Calculations on Sc4Ge2Sb (space group No. 122) with SOGGA yield a density of states within about 0.4 eV of the Fermi energy of 0.748 states/eV per atom.
With r2SCAN-L, we obtain for the neutral Ru self-interstitial in Ru3Pd2Ni3Ge8 (space group No. 6) (supercell of 32 atoms) a density of states within about 0.4 eV of the Fermi energy of 0.384 states/eV per atom.
With DFT-r2SCAN, we obtain for a neutral Au-on-Pd antisite in Mn2PdAu3 (space group No. 65) (supercell of 36 atoms) a density of states within about 0.4 eV of the Fermi energy of 0.380 states/eV per atom, a total magnetization of the cell of 0.000 μB and a largest single-site spin moment (m_max) of 4.376 μB.
Calculations on Hf3GaN2 (space group No. 194) with rMGGAC yield a density of states within about 0.4 eV of the Fermi energy of 0.328 states/eV per atom.